1. amorphous In-Zn-O with In:Zn = 1:2, Zn atom (bonded to 4 O; 3.92 Å from the defect) at an O vacancy holding two H (charge 0; as two H on metals; the missing O was bonded to 2 In and 1 Zn; nearest metals Zn at 1.8 Å, In at 1.9 Å, In at 2.4 Å, In at 3.1 Å and Zn at 3.6 Å): r2SCAN (remark: such values missed their lab check; a learned potential made the glass) ⁶⁷Zn NMR quadrupolar coupling parameter C_Q 19.9 MHz, asymmetry parameter of the nuclear quadrupole interaction 0.80
2. reaction RuO4* → RuO3* + O* on Ru/Si-terminated CsCl-type RuSi(110) precovered with 12.3 O per nm², surface cell area 0.97 nm²: harmonic transition-state theory on r2SCAN+rVV10//rev-vdW-DF2 (remark: the same calculation in rev-vdW-DF2 missed its lab check on clean surfaces' barriers; the surface itself rearranges; the layer rearranges into a higher form than its reference, and a lower one may exist; an adsorbed state may be short-lived; the layer has a lower arrangement that the search missed; the barrier may be too high, as the path starts above the reactants' lowest state; the search may have missed a lower arrangement of the layer; may include a further rebuilding of the surface; an earlier saddle may be higher; may be too fast, as any rise to the separated fragments isn't counted) log₁₀ of the forward rate constant kf (s⁻¹) at 200 °C 3.8, log₁₀ of the forward rate constant kf (s⁻¹) at 300 °C 5.4, log₁₀ of the forward rate constant kf (s⁻¹) at 400 °C 6.5
3. hydroxylated monoclinic HfO2(-111), with 2.3 terminal OH and 2.3 bridging OH per nm², S atom (in COS; bonded to C, and to Hf of the surface) of reacted COS (turned into CHO2S (with OH from the slab, on Hf)), coverage 0.76 per nm²: HSE06 ΔSCF on r2SCAN+rVV10 geometries (remark: not checked against measurements; other products may be lower) S 2p3/2 BE shift (reference: S attached to C in COS vapor) -3.23 eV
4. zinc-blende GeSi in F-43m, W on Si's site, ordered model, charge -1, 1 unpaired electron, no free-carrier scattering: r2SCAN + T-matrix and Boltzmann transport (remark: this method missed its lab check on dopants that give free carriers; leaves out scattering by the defect's spin or reorientation; the real, disordered material conducts heat much less well; the force constants are rough; sensitive to a small gap between the defect's levels) lattice thermal conductivity at 300 K for a defect concentration of 1 × 10¹⁷ cm⁻³ 126 W/mK, lattice component of the thermal conductivity at 300 K with 1 × 10¹⁸ defects per cm³ 113 W/mK, phonon contribution to the thermal conductivity at 300 K with 1 × 10¹⁹ defects per cm³ 76.5 W/mK, 300 K lattice thermal conductivity at a defect density of 1E20 cm-3 33.2 W/mK, lattice thermal conductivity (LTC) with 1 × 10^21 defects/cm^3 at T = 300 K 10.8 W/mK
5. Pd in place of one Ta atom 1.3 Å below the Al-terminated Al3Ta(110) surface: rev-vdW-DF2 (remark: this method missed its lab check on pure metals) energy to replace one tantalum atom with palladium using the elemental solids as reservoirs 0.05 eV, E_segr from a like site at 4.0 Å depth to this site (negative if exothermic) 0.06 eV
6. magnesium monoxide in Fm-3m, cubic, Au atom occupying a Mg lattice site (AuMg), net magnetization 1 μB (q = 0), 0 μB (q = -1): DD-r2SCAN mass-weighted displacement ΔQ between charge states 0 and -1 1.73 amu^½ Å, largest atomic displacement between the 0 and -1 charge states 0.15 Å
7. Ta in Im-3m, Se on Ta's site at the coherent twin boundary on (112), after sliding sideways from the ideal structure: r2SCAN (remark: not checked against measurements; the reference site may not be converged) segregation energy at the site closest to the fault plane (negative = bound) -0.224 eV, segregation energy at the lowest-energy site near the fault (negative = bound) -0.358 eV
8. titanium digermanide in Fddd, orthorhombic, (001)-oriented surface, C54 structure, axes b < a < c, 17.5 Å slab, cut between atomic planes 2.19 Å apart, with Ti and Ge outermost on both sides, reconstructed in a cell of 5.04 × 8.63 Å, for the Ge atom 0.13 Å below the outermost atom: r2SCAN (remark: the slab may have begun to change phase, so it may depend on the thickness) net Bader charge -0.64 e, minimum Ge-Ge distance 2.404 Å
9. α-cristobalite SiO2(101) at a single-silanol coverage of 4.9 groups/nm², etch step (*CH2)SiF3 + HF(g) + NH3(g) → *CH3 + NH3(g) + SiF4(g) (HF breaking the last Si-C back bond, with NH3 as the proton's relay), 1.63 nm² surface cell: HSE06-D3(BJ)//r2SCAN+rVV10 (remark: r2SCAN+rVV10 missed its lab check on barriers; a barrierless path may exist; a higher saddle may lie on the way; the saddle covers only a later part of the step; the saddle covers only part of the step) reverse barrier from the adsorbed products 1.58 eV
10. 4H-SiC in P63mc, vacancy of Si next to interstitial O, on the hexagonal site of Si, net spin 1 μB at charge +1 and 0 μB at charge 0: r2SCAN (remark: the same atoms are lower as another defect; the spin is unsure; may be a broken-symmetry spin state; this method missed its lab check) (+/0) charge transition level above the VBM 0.24 eV, (+/0) charge transition level below the CBM 2.36 eV
11. wurtzite ZnO doped with 25% Be on the cation sites, (0001) film, +1% biaxial strain, Zn36Be12O48 SQS cell, homogeneous polarization switching via the h-BN-like structure: r2SCAN+rVV10 average anion displacement relative to the cations 1.139 Å, path-averaged Z* per anion -2.01 e
12. reaction of the HF2⁻ anion with Ga(OH)F(H2O)–NHGa(OH)2(H2O) (model compound for GaN) that cleaves the Ga–N linkage in water, 3 additional explicit water molecules, 1 M etchant, alternative to the lowest pathway found, incoming group binds to the metal first: ωB97M-V/C-PCM//B3LYP-D4 (remark: this method missed its lab check; the metal has fewer neighbors than in many solids, so may react far more easily than its film; the metal may hold too few waters; ωB97M-V's barriers on metals are below measured ones; forms with a further bridge, which can be much lower, were left out) largest free energy barrier at 25 °C measured from the reactants or any preceding minimum 69.6 kJ mol⁻¹
13. polar o-phase Hf0.5Zr0.5O2 (Pca2_1) doped with Ca on 3.12% of cation sites, with 1.56% of the O sites vacant for charge compensation and a further 1.56% vacant uncompensated, at zero stress, single quasirandom Zr16Hf15CaO62 supercell without domain walls, tensor axes: 1 long axis, 3 along P (P = 0 in fluorite): r2SCAN+rVV10 (remark: not checked against measurements) elastic tensor component C11 370 GPa, elastic tensor component C22 394 GPa, elastic tensor component C33 387 GPa, elastic tensor component C23 133 GPa, elastic tensor component C13 118 GPa, elastic tensor component C12 149 GPa
14. the reaction RuCl2(CO)3* → RuCl(CO)3* + Cl* on Ru(0001) precovered with 15.7 Zn per nm², 1.02 nm² cell: harmonic transition-state theory on optB88-vdW//rev-vdW-DF2 (remark: the same calculation in rev-vdW-DF2 missed its lab check on clean surfaces' barriers; it may split as it lands; may be too fast, as any rise to the separated fragments isn't counted) log₁₀ of the forward rate constant kf (s⁻¹) at 200 °C 11.7, log₁₀ of the forward rate constant kf (s⁻¹) at 300 °C 12.0, log₁₀ of the forward rate constant kf (s⁻¹) at 400 °C 12.1
15. a single Au adatom on Cu(100) under 1.5% of biaxial tension: transition-state theory on r2SCAN+rVV10 (remark: not checked against measurements; the prefactor is assumed, and may be tenfold off) exchange rate per path with a surface atom at 25 °C 0.083 s⁻¹, exchange rate per path with a surface atom at 100 °C 41 s⁻¹, exchange rate per path with a surface atom at 250 °C 48000 s⁻¹, exchange rate per path with a surface atom at 400 °C 2.4e+06 s⁻¹
16. the gas-phase ion-pair formation e⁻ + YCp2(SH) → YCp2⁺ + SH⁻ + e⁻: r2SCAN-D4//ωB97X-D3(BJ) (remark: not checked against measurements) minimum energy thermochemically required for the reaction at 0 K 6.78 eV
17. zincblende indium monophosphide in F-43m, cubic, Be–P defect pair (BeIn–PIn), most favourable atomic arrangement for each defect charge: DD-r2SCAN (0/-) charge transition level above the VBM 1.31 eV, pressure coefficient of ε(0/-1) − EV 18 meV/GPa, d(EC − ET)/dp, 0/-1 level 70 meV/GPa
18. Si dangling bond (backed by three Si) with B in place of the Si near the interface of nitrided SiO2 on Si(001), 1.4 Å from interface 1 on the Si side: HSE06 (remark: one site in one model; this method missed its lab check) isotropic 11B hyperfine parameter at the most spin-polarized atom in charge state -1 58.8 MHz
19. Ge(100)-(2×1), with one H on each dimer atom, after replacing 3.1 H per nm² by F, removal of one surface atom as GeF2(g), 1.28 nm² cell: rev-vdW-DF2//r2SCAN+rVV10 (remark: not checked against measurements; an upper bound; its electronic state is in doubt) E_rem, lowest value among the sites found, any ligands sourced from the surface 3.02 eV
20. gaseous Sn(NH2)3, name: triamidotin: binary-encounter-Bethe (BEB) theory on G0W0 levels//ωB97X-D3(BJ) (remark: this method missed its lab check) total electron ionization (EI) cross-section maximum 13.1 Å²
21. amorphous Ga-Zn oxide (Ga:Zn = 5:1), O atom (bonded to 2 Ga and 1 Zn; 3.28 Å from the defect) (the higher in coupling of 2 such) at an O vacancy (charge +2; the missing O was bonded to 3 Ga and 1 Zn; nearest metals Ga at 1.9 Å, Ga at 2.3 Å, Zn at 2.5 Å, Ga at 2.8 Å and Ga at 3.0 Å): r2SCAN (remark: such values missed their lab check; a learned potential made the glass; includes a lasting rearrangement of the glass) ¹⁷O quadrupolar coupling constant C_Q 5.30 MHz, asymmetry parameter of the nuclear quadrupole interaction 0.82
22. ZrF4(100) in the β phase, reaction Zr* + 4 F* + 2 N2H4(g) → Zr vacancy + ZrF4(N2H4)2(g) at a top Zr atom (originally bonded to 6 F), 1.54 nm² surface cell: ωB97M-V//r2SCAN+rVV10 (remark: not checked against measurements) overall reaction energy per removed atom 1.30 eV
23. zirconium(IV) silicate in I4_1/amd, tetragonal, Ru atom occupying a Si lattice site (RuSi): HSE06 (remark: less sure for a partly filled d or f shell; the host's gap may be too narrow) (2+/+) charge transition level above the VBM 1.33 eV, (2+/+) charge transition level below the CBM 5.13 eV, (+/0) charge transition level above the VBM 2.42 eV, (+/0) charge transition level below the CBM 4.04 eV, (0/-) charge transition level above the VBM 3.67 eV, (0/-) charge transition level below the CBM 2.79 eV
24. reaction Ni(iPr-amd)2* → Ni(iPr-amd)* + iPr-amd* on Al/Ni-terminated NiAl(110) precovered with 0.6 iPr-amd per nm², 1.64 nm² cell, iPr-amd: N,N'-diisopropylacetamidinate: rev-vdW-DF2 (remark: this method missed its lab check on clean surfaces' barriers; the layer rearranges into a higher form than its reference, and a lower one may exist; the barrier may be far too high, as the path may not begin at the reactant's lowest pose; the barrier may be far too high, as the top wasn't joined to the reactant; no saddle, as the path falls straight to the products) proposed-path barrier height above the adsorbed initial state 0.84 eV
25. aqueous oxidation of the Ge-H bond of GeH2(GeH3)-H (a cluster model of germanium) by H2O2 with F⁻, extra explicit H2O: 3, etchant: 1 M and preassociated, oxidation: single-step: ωB97M-V/SMD//B3LYP-D4 (remark: this method missed its lab check) Gibbs free energy of the reactant complex relative to the separated reactants at 25 °C 23.5 kJ mol⁻¹, G(product complex) − G(separated reactants) at 25 °C -339.4 kJ mol⁻¹
26. amorphous In-Ga-O with In:Ga = 1:2, In atom (bonded to 6 O at 2.12 to 2.31 Å), undefected host, quenched structure no. 3: r2SCAN with semicore states (remark: such values missed their lab check, which had only other elements; a learned potential made the glass) quadrupole coupling constant C_Q of ¹¹⁵In 270 MHz
27. rocksalt lead monoselenide in Fm-3m, cubic, N atom occupying a Se lattice site (NSe): r2SCAN+rVV10 shortest N–Pb bond length, q = -1 2.32 Å, magnitude of the N displacement from its lattice site for defect charge -1 0.37 Å
28. distorted, bare (100) slab of cubic TaN, C atom (in C12H30N4W; bonded to 3 H and C; one of 6 alike) of reacted W(NtBu)2(NMe2)2 (split into C10H24N3W (on N and Ta) and C2H6N (on Ta)), surface coverage 0.65 nm⁻²: RPBE ΔSCF on r2SCAN+rVV10 geometries (remark: not checked against measurements; the thin slab distorts; the surface is metastable, as it has a lower form; the slab is probably too thin, so it may be 0.4 eV off; other products may be lower; the hole is probably overscreened in this small cell) core-level C 1s binding-energy shift (relative to C bonded to 3 H and C in gaseous W(NtBu)2(NMe2)2, after adding the adsorbate-free surface's work function) -1.20 eV
29. amorphous In-Ga-O with In:Ga = 3:1, In atom (bonded to 5 O; to 6 O without the defect; 2.16 Å from the defect) at an O vacancy (charge 0; the missing O was bonded to 4 In; nearest metals In at 1.5 Å, In at 2.2 Å, In at 2.2 Å, In at 2.5 Å and In at 3.7 Å): LAK on r2SCAN geometries (remark: such values missed their lab check, which had only other elements; a learned potential made the glass; the sign means little, as η is near 1) quadrupole coupling constant C_Q of ¹¹⁵In -72 MHz
30. the reaction SiHCl3* → SiCl3* + H* on Si-terminated C54-TiSi2(111) precovered with 8.8 CH3 per nm², 1.36 nm² cell: harmonic transition-state theory on RPBE//rev-vdW-DF2 (remark: the surface itself rearranges; the barrier may be too high, as the path starts above the reactants' lowest state; the layer rearranges into a higher form than its reference, and a lower one may exist; may include a further rebuilding of the surface; a lower path, on which other bonds change too, may exist; the barrier may be too low, as DFT didn't follow the whole path; may be too fast, as any rise to the separated fragments isn't counted; the reactant is unbound in this method, so this means little) log₁₀ of the forward rate constant kf (s⁻¹) at 200 °C -6.9, log₁₀ of the forward rate constant kf (s⁻¹) at 300 °C -3.4, log₁₀ of the forward rate constant kf (s⁻¹) at 400 °C -1.0
31. transition state of the gas-phase ligand exchange Al(CH3)2Cl + Si(CH3)3(N(CH3)2) → Al(N(CH3)2)(CH3)2 + SiCl(CH3)3, singlet reaction channel: ωB97X-D3(BJ) d(Al–Cl) of the breaking bond 2.35 Å, Mayer bond index of the breaking Al···Cl bond 0.50, d(Si–N) of the breaking bond 2.47 Å, Mayer bond index of the breaking Si···N bond 0.30, d(Al–N) of the forming bond 1.88 Å, MBO of the forming Al–N bond 0.74
32. CCHCH(O)CHCH ring adsorbed on Rh(100): RPBE//rev-vdW-DF2 (remark: the same calculation in rev-vdW-DF2 missed its lab check) E_f [H2O(g)/CH4(g)/H2(g) reference] 7.48 eV